| crystal | space group | functional | result |
|---|---|---|---|
| Sc3ZnAl3Si2 | P-62m | PBEsol | elastic constant C33 167.2 GPa; elastic constant C44 79.45 GPa; Poisson's ratio (Hill average) 0.238; longitudinal speed of sound in a polycrystal 7.083 km/s; transverse speed of sound in a polycrystal 4.156 km/s; elastic Debye temperature 535.1 K |
| CaCo₂Si₂N | I4/mmm | PBEsol | elastic constant C33 333.6 GPa; elastic constant C44 62.47 GPa; Poisson's ratio (Hill average) 0.332; longitudinal speed of sound in a polycrystal 7.043 km/s; transverse speed of sound in a polycrystal 3.530 km/s; elastic Debye temperature 496.4 K |
| La2CaAl | P4mm | PBEsol | elastic constant C33 31.76 GPa; elastic constant C44 28.38 GPa; Drude plasma energy (mean over directions) 3.235 eV; Drude plasma energy (in the basal plane) 3.478 eV; Drude plasma energy (along c) 2.683 eV; resistivity times mean free path, ρλ (mean over directions) 17.15 10⁻¹⁶ Ω m² |
| BaAg2Te2 | I4/mmm | r2SCAN | elastic constant C33 74.89 GPa; elastic constant C44 9.96 GPa; Poisson's ratio (Hill average) 0.344; longitudinal speed of sound in a polycrystal 3.024 km/s; transverse speed of sound in a polycrystal 1.475 km/s; elastic Debye temperature 159.7 K |
| LaHfNi₂Ge₂ | P3̄m1 | PBEsol | elastic constant C33 163.4 GPa; elastic constant C44 62.56 GPa; Drude plasma energy (mean over directions) 3.362 eV; Drude plasma energy (in the basal plane) 3.237 eV; Drude plasma energy (along c) 3.600 eV; resistivity times mean free path, ρλ (mean over directions) 17.53 10⁻¹⁶ Ω m² |
| CsBiSeTe | R3m | PBEsol | elastic constant C33 54.22 GPa; elastic constant C44 20.18 GPa; Poisson's ratio (Hill average) 0.272; longitudinal speed of sound in a polycrystal 2.891 km/s; transverse speed of sound in a polycrystal 1.619 km/s; elastic Debye temperature 162.0 K |
| Ti₂W₅ | R3̄m | PBEsol | elastic constant C33 399.3 GPa; elastic constant C44 94.65 GPa; Poisson's ratio (Hill average) 0.342; longitudinal speed of sound in a polycrystal 4.863 km/s; transverse speed of sound in a polycrystal 2.382 km/s; elastic Debye temperature 318.9 K |
| CuAgZnGeS₄ | I4̄ | LDA | elastic constant C33 113.2 GPa; elastic constant C44 41.29 GPa; Poisson's ratio (Hill average) 0.343; longitudinal speed of sound in a polycrystal 5.112 km/s; transverse speed of sound in a polycrystal 2.501 km/s; elastic Debye temperature 313.6 K |